First-principles data

[r2SCAN+rVV10] MFM capacitor at V = 0 (film: Pca21 Hf0.5Zr0.5O2 (001), both electrodes: RuO2 (100) with O termination), 8 cation planes thick, ordered alloy, rutile RuO2 strained to fit the film, abrupt single-domain model, polarization counted from cubic fluorite, with 1 O added for each outermost cation at its top interface, polarized toward the top interface, planes counted from the interface that the polarization points away from (remark: not checked against measurements): out-of-plane polar cation-anion offset in cation plane 2 = 0.33 Å, out-of-plane polar cation-anion offset in cation plane 3 = 0.35 Å, out-of-plane polar cation-anion offset in cation plane 4 = 0.35 Å, out-of-plane polar cation-anion offset in cation plane 5 = 0.36 Å, out-of-plane polar cation-anion offset in cation plane 6 = 0.38 Å, out-of-plane polar cation-anion offset in cation plane 7 = 0.39 Å